Simulation summary

Within PBE, NiSbTe4 (P2/m) is found to have a cell volume per atom of 28.1 Å³ per atom.